Mg3NiO4 [Pm-3m], temperature: 300, grain: 20 by Boltzmann equation in PET-OMat, on a structure that the potential relaxed and DFT didn't -> average lattice thermal conductivity at room temperature from the Boltzmann transport equation with a machine-learned potential 26.70 W/(m·K), BTE-calculated κ_latt in the direction of easiest heat flow at room temperature (ML interatomic potential) 26.70 W/(m·K), lattice contribution to the thermal conductivity at room temperature, minimized over direction (Boltzmann equation, ML interatomic potential) 26.70 W/(m·K), anisotropy factor κ_lat(max)/κ_lat(min) at room temperature from the BTE with MLIP force constants 1.00, mean lattice contribution to the thermal conductivity at room temperature with all elements monoisotopic (Boltzmann equation, machine-learnt potential) 27.89 W/(m·K), phonon ⟨Γ/ω⟩ at room temperature (MLIP, BTE) 1.23 %
tetragonal Ga2ZnGeN4 [No. 121], temperature: 300 by Boltzmann equation in PET-MAD, on a structure that the potential relaxed and DFT didn't -> average lattice thermal conductivity at room temperature from the Boltzmann transport equation with a machine-learned potential 89.73 W/(m·K), BTE-calculated κ_latt in the direction of easiest heat flow at room temperature (ML interatomic potential) 89.75 W/(m·K), lattice contribution to the thermal conductivity at room temperature, minimized over direction (Boltzmann equation, ML interatomic potential) 89.71 W/(m·K), anisotropy factor κ_lat(max)/κ_lat(min) at room temperature from the BTE with MLIP force constants 1.00, mean lattice contribution to the thermal conductivity at room temperature with all elements monoisotopic (Boltzmann equation, machine-learnt potential) 100.17 W/(m·K), phonon ⟨Γ/ω⟩ at room temperature (MLIP, BTE) 0.39 %
rhombohedral Be2GeO4 [No. 148], temperature: 300 by Boltzmann equation in PET-MAD, on a structure that the potential relaxed and DFT didn't -> average lattice thermal conductivity at room temperature from the Boltzmann transport equation with a machine-learned potential 30.66 W/(m·K), BTE-calculated κ_latt in the direction of easiest heat flow at room temperature (ML interatomic potential) 39.94 W/(m·K), lattice contribution to the thermal conductivity at room temperature, minimized over direction (Boltzmann equation, ML interatomic potential) 26.03 W/(m·K), anisotropy factor κ_lat(max)/κ_lat(min) at room temperature from the BTE with MLIP force constants 1.53, mean lattice contribution to the thermal conductivity at room temperature with all elements monoisotopic (Boltzmann equation, machine-learnt potential) 32.23 W/(m·K), phonon ⟨Γ/ω⟩ at room temperature (MLIP, BTE) 0.40 %
orthorhombic VPO4 [No. 63], temperature: 300 by Boltzmann equation in PET-OMat, on a structure that the potential relaxed and DFT didn't -> average lattice thermal conductivity at room temperature from the Boltzmann transport equation with a machine-learned potential 16.19 W/(m·K), BTE-calculated κ_latt in the direction of easiest heat flow at room temperature (ML interatomic potential) 18.90 W/(m·K), lattice contribution to the thermal conductivity at room temperature, minimized over direction (Boltzmann equation, ML interatomic potential) 14.67 W/(m·K), anisotropy factor κ_lat(max)/κ_lat(min) at room temperature from the BTE with MLIP force constants 1.29, mean lattice contribution to the thermal conductivity at room temperature with all elements monoisotopic (Boltzmann equation, machine-learnt potential) 16.21 W/(m·K), phonon ⟨Γ/ω⟩ at room temperature (MLIP, BTE) 1.12 %
tetragonal Ta2BeSiO8 [No. 119], temperature: 300 by Boltzmann equation in PET-MAD, on a structure that the potential relaxed and DFT didn't -> average lattice thermal conductivity at room temperature from the Boltzmann transport equation with a machine-learned potential 14.78 W/(m·K), BTE-calculated κ_latt in the direction of easiest heat flow at room temperature (ML interatomic potential) 15.30 W/(m·K), lattice contribution to the thermal conductivity at room temperature, minimized over direction (Boltzmann equation, ML interatomic potential) 14.52 W/(m·K), anisotropy factor κ_lat(max)/κ_lat(min) at room temperature from the BTE with MLIP force constants 1.05, mean lattice contribution to the thermal conductivity at room temperature with all elements monoisotopic (Boltzmann equation, machine-learnt potential) 14.80 W/(m·K), phonon ⟨Γ/ω⟩ at room temperature (MLIP, BTE) 1.26 %
VSbO4 [I41md], temperature: 300, grain: 50 by Boltzmann equation in PET-OMat, on a structure that the potential relaxed and DFT didn't (remark: without scattering by spins) -> average lattice thermal conductivity at room temperature from the Boltzmann transport equation with a machine-learned potential 24.87 W/(m·K), BTE-calculated κ_latt in the direction of easiest heat flow at room temperature (ML interatomic potential) 30.44 W/(m·K), lattice contribution to the thermal conductivity at room temperature, minimized over direction (Boltzmann equation, ML interatomic potential) 22.08 W/(m·K), anisotropy factor κ_lat(max)/κ_lat(min) at room temperature from the BTE with MLIP force constants 1.38, mean lattice contribution to the thermal conductivity at room temperature with all elements monoisotopic (Boltzmann equation, machine-learnt potential) 25.03 W/(m·K), κ_L along a at room temperature (MLIP, BTE) 22.08 W/(m·K)
trigonal Hf2Y2PO2N2Cl [No. 164], temperature: 300 by Boltzmann equation in PET-MAD, on a structure that the potential relaxed and DFT didn't -> average lattice thermal conductivity at room temperature from the Boltzmann transport equation with a machine-learned potential 6.28 W/(m·K), BTE-calculated κ_latt in the direction of easiest heat flow at room temperature (ML interatomic potential) 8.53 W/(m·K), lattice contribution to the thermal conductivity at room temperature, minimized over direction (Boltzmann equation, ML interatomic potential) 1.79 W/(m·K), anisotropy factor κ_lat(max)/κ_lat(min) at room temperature from the BTE with MLIP force constants 4.78, mean lattice contribution to the thermal conductivity at room temperature with all elements monoisotopic (Boltzmann equation, machine-learnt potential) 6.39 W/(m·K), phonon ⟨Γ/ω⟩ at room temperature (MLIP, BTE) 1.39 %
trigonal In5YN6 [No. 156], temperature: 300, grain: 50 by Boltzmann equation in PET-MAD, on a structure that the potential relaxed and DFT didn't -> average lattice thermal conductivity at room temperature from the Boltzmann transport equation with a machine-learned potential 30.15 W/(m·K), BTE-calculated κ_latt in the direction of easiest heat flow at room temperature (ML interatomic potential) 32.81 W/(m·K), lattice contribution to the thermal conductivity at room temperature, minimized over direction (Boltzmann equation, ML interatomic potential) 28.82 W/(m·K), anisotropy factor κ_lat(max)/κ_lat(min) at room temperature from the BTE with MLIP force constants 1.14, mean lattice contribution to the thermal conductivity at room temperature with all elements monoisotopic (Boltzmann equation, machine-learnt potential) 31.43 W/(m·K), phonon ⟨Γ/ω⟩ at room temperature (MLIP, BTE) 0.30 %
orthorhombic ScKC2N4 [No. 60], temperature: 300 by Boltzmann equation in PET-MAD, on a structure that the potential relaxed and DFT didn't -> average lattice thermal conductivity at room temperature from the Boltzmann transport equation with a machine-learned potential 1.75 W/(m·K), BTE-calculated κ_latt in the direction of easiest heat flow at room temperature (ML interatomic potential) 2.09 W/(m·K), lattice contribution to the thermal conductivity at room temperature, minimized over direction (Boltzmann equation, ML interatomic potential) 1.52 W/(m·K), anisotropy factor κ_lat(max)/κ_lat(min) at room temperature from the BTE with MLIP force constants 1.37, mean lattice contribution to the thermal conductivity at room temperature with all elements monoisotopic (Boltzmann equation, machine-learnt potential) 1.75 W/(m·K), phonon ⟨Γ/ω⟩ at room temperature (MLIP, BTE) 4.92 %
hexagonal Fe11CsO17 [No. 194], temperature: 300 by Boltzmann equation in PET-OMat, on a structure that the potential relaxed and DFT didn't -> average lattice thermal conductivity at room temperature from the Boltzmann transport equation with a machine-learned potential 3.08 W/(m·K), BTE-calculated κ_latt in the direction of easiest heat flow at room temperature (ML interatomic potential) 3.20 W/(m·K), lattice contribution to the thermal conductivity at room temperature, minimized over direction (Boltzmann equation, ML interatomic potential) 2.85 W/(m·K), anisotropy factor κ_lat(max)/κ_lat(min) at room temperature from the BTE with MLIP force constants 1.12, mean lattice contribution to the thermal conductivity at room temperature with all elements monoisotopic (Boltzmann equation, machine-learnt potential) 3.10 W/(m·K), phonon ⟨Γ/ω⟩ at room temperature (MLIP, BTE) 2.31 %
tetragonal TiO2 [No. 141], temperature: 300 by Boltzmann equation in PET-MAD, on a structure that the potential relaxed and DFT didn't -> average lattice thermal conductivity at room temperature from the Boltzmann transport equation with a machine-learned potential 8.92 W/(m·K), BTE-calculated κ_latt in the direction of easiest heat flow at room temperature (ML interatomic potential) 10.46 W/(m·K), lattice contribution to the thermal conductivity at room temperature, minimized over direction (Boltzmann equation, ML interatomic potential) 5.86 W/(m·K), anisotropy factor κ_lat(max)/κ_lat(min) at room temperature from the BTE with MLIP force constants 1.79, mean lattice contribution to the thermal conductivity at room temperature with all elements monoisotopic (Boltzmann equation, machine-learnt potential) 8.95 W/(m·K), phonon ⟨Γ/ω⟩ at room temperature (MLIP, BTE) 4.21 % [lab value: TiO2 (rutile, P42/mnm): thermal conductivity = 8.3 W/(m K) (298 K, orientation average from single-crystal values)]
cubic SnCs4Te4 [No. 218], temperature: 300 by Boltzmann equation in PET-MAD, on a structure that the potential relaxed and DFT didn't -> average lattice thermal conductivity at room temperature from the Boltzmann transport equation with a machine-learned potential 0.34 W/(m·K), BTE-calculated κ_latt in the direction of easiest heat flow at room temperature (ML interatomic potential) 0.34 W/(m·K), lattice contribution to the thermal conductivity at room temperature, minimized over direction (Boltzmann equation, ML interatomic potential) 0.34 W/(m·K), anisotropy factor κ_lat(max)/κ_lat(min) at room temperature from the BTE with MLIP force constants 1.00, mean lattice contribution to the thermal conductivity at room temperature with all elements monoisotopic (Boltzmann equation, machine-learnt potential) 0.34 W/(m·K), phonon ⟨Γ/ω⟩ at room temperature (MLIP, BTE) 3.98 %
rhombohedral TiCu4TeSe3 [No. 160], temperature: 300 by Boltzmann equation in PET-MAD, on a structure that the potential relaxed and DFT didn't -> average lattice thermal conductivity at room temperature from the Boltzmann transport equation with a machine-learned potential 1.48 W/(m·K), BTE-calculated κ_latt in the direction of easiest heat flow at room temperature (ML interatomic potential) 1.58 W/(m·K), lattice contribution to the thermal conductivity at room temperature, minimized over direction (Boltzmann equation, ML interatomic potential) 1.28 W/(m·K), anisotropy factor κ_lat(max)/κ_lat(min) at room temperature from the BTE with MLIP force constants 1.23, mean lattice contribution to the thermal conductivity at room temperature with all elements monoisotopic (Boltzmann equation, machine-learnt potential) 1.48 W/(m·K), phonon ⟨Γ/ω⟩ at room temperature (MLIP, BTE) 4.40 %
rhombohedral NiCoZrYSb2 [No. 160], temperature: 300 by Boltzmann equation in PET-MAD, on a structure that the potential relaxed and DFT didn't -> average lattice thermal conductivity at room temperature from the Boltzmann transport equation with a machine-learned potential 9.11 W/(m·K), BTE-calculated κ_latt in the direction of easiest heat flow at room temperature (ML interatomic potential) 9.79 W/(m·K), lattice contribution to the thermal conductivity at room temperature, minimized over direction (Boltzmann equation, ML interatomic potential) 7.76 W/(m·K), anisotropy factor κ_lat(max)/κ_lat(min) at room temperature from the BTE with MLIP force constants 1.26, mean lattice contribution to the thermal conductivity at room temperature with all elements monoisotopic (Boltzmann equation, machine-learnt potential) 9.27 W/(m·K), phonon ⟨Γ/ω⟩ at room temperature (MLIP, BTE) 0.66 %
rhombohedral CrAl3Mg2O8 [No. 166], temperature: 300 by Boltzmann equation in PET-OMat, on a structure that the potential relaxed and DFT didn't -> average lattice thermal conductivity at room temperature from the Boltzmann transport equation with a machine-learned potential 32.36 W/(m·K), BTE-calculated κ_latt in the direction of easiest heat flow at room temperature (ML interatomic potential) 40.03 W/(m·K), lattice contribution to the thermal conductivity at room temperature, minimized over direction (Boltzmann equation, ML interatomic potential) 28.53 W/(m·K), anisotropy factor κ_lat(max)/κ_lat(min) at room temperature from the BTE with MLIP force constants 1.40, mean lattice contribution to the thermal conductivity at room temperature with all elements monoisotopic (Boltzmann equation, machine-learnt potential) 32.78 W/(m·K), phonon ⟨Γ/ω⟩ at room temperature (MLIP, BTE) 0.76 %
orthorhombic SnCaO3 [No. 63], temperature: 300 by Boltzmann equation in PET-MAD, on a structure that the potential relaxed and DFT didn't -> average lattice thermal conductivity at room temperature from the Boltzmann transport equation with a machine-learned potential 13.63 W/(m·K), BTE-calculated κ_latt in the direction of easiest heat flow at room temperature (ML interatomic potential) 19.01 W/(m·K), lattice contribution to the thermal conductivity at room temperature, minimized over direction (Boltzmann equation, ML interatomic potential) 8.77 W/(m·K), anisotropy factor κ_lat(max)/κ_lat(min) at room temperature from the BTE with MLIP force constants 2.17, mean lattice contribution to the thermal conductivity at room temperature with all elements monoisotopic (Boltzmann equation, machine-learnt potential) 13.89 W/(m·K), phonon ⟨Γ/ω⟩ at room temperature (MLIP, BTE) 1.44 % [lab value: SnCaO3 (Pnma): thermal conductivity = 0.0327 W/(cm K) (ceramic, 318.7 K, sample density 5.08 g/cm3, water absorption 0.57%, longitudinal heat flow)]